DFT results

rhombohedral Ra2TeS (space group R-3m); r²SCAN+rVV10; S quadrupolar coupling constant C_Q (absolute value) 1.29 MHz; highest NQR transition frequency for S 0.646 MHz
orthorhombic ScMgPt2 (space group Cmmm); r2SCAN meta-GGA; L* value 84; a* (CIELAB colour) -1; b* value 13; CIELAB chroma C* 13
tetragonal YScTi2Ge2 (space group P4mm); r2SCAN meta-GGA; enthalpy of formation -0.79 eV per atom
monoclinic Na5TlSn3 (space group P2_1/c); r²SCAN shifted to the HSE06 gap + spin-orbit coupling; real part of the refractive index for E ∥ c at 589 nm 3.43; index of refraction along b at a wavelength of 589 nm 3.41; refractive index along a* (λ = 589 nm) 4.03
hexagonal CoRu7 (space group P-6m2); r2SCAN meta-GGA; paramagnetic Curie temperature θ_p -212 K
NbRu2Zn (space group P4/mmm); r2SCAN meta-GGA; d_NN(Nb–Ru) 2.66 Å; d_NN(Ru–Zn) 2.66 Å
monoclinic CsCmW2O8 (space group C2/c); HSE06 hybrid DFT; calculated direct gap E_g^dir 5.05 eV; calculated band gap with SOC 4.40 eV
triclinic C7H11NO4S (space group P-1); r²SCAN+rVV10; d_NN(H–O) 0.97 Å; d_NN(H–N) 1.03 Å; d_NN(C–H) 1.08 Å; first-neighbor distance r(C–C) 1.38 Å; d_NN(O–S) 1.45 Å